crystal & space group & system & method & remark & surface energy per unit area [J/m²] \\
\hline
B1 Ru3 & P6$_3$22 & (10-11) face & r2SCAN & - & 1.9 \\
C2 Cr2 Nb1 & R-3m & (01-15) face & r2SCAN & - & 1.7 \\
nickeline (NiAs) & P6$_3$/mmc & (10-10) face, NM calculation & r2SCAN & - & 0.9 \\
Mn3 Si1 & Pm-3n & (221) face & r2SCAN & - & 1.5 \\
lautite (CuAsS) & - & (201) face & r2SCAN & - & 0.5 \\
Lu1 Mg1 N5 Sr1 Zr2 & R3m & (0001) face & r2SCAN & may be polar & 1.6 \\
C1 Ca3 N1 Pm3 Sb1 Tl1 & P4mm & (100) face & r2SCAN & - & 0.9 \\
Ir1 O5 Sr2 & Pnma & (102) face & r2SCAN & - & 0.9 \\